First-principles data

Fe5Ga3 (Cmmm) was studied in DFT (r2SCAN), where its d ln M/d ln V equals 0.57 and its bulk modulus equals 146 GPa.
Within DFT (r2SCAN), Ba3CaRu2O9 (P63/mmc) is found to have a d ln M/d ln V of 0.51 and a bulk modulus of 104 GPa.
Within r²SCAN+U, BiNi4O8 (No. 148) is found to have a d ln M/d ln V of 0.34 and a bulk modulus of 121 GPa.
Within r²SCAN+U, brownmillerite-type Sr2Fe2O5 (No. 46) is found to have a d ln M/d ln V of 0.08 and a bulk modulus of 128 GPa.